Within GGA-PBEsol, K1 La1 O2 [P6<sub>3</sub>/mmc, no. 194] (lattice parameters set to KYO<sub>2</sub> values) is found to have a CBM effective mass of 0.84 m0.

CsRbAgBi [Amm2] was studied in PET-MAD-S 1.6 (machine-learned potential), where its V/N equals 41.8 Å³/atom.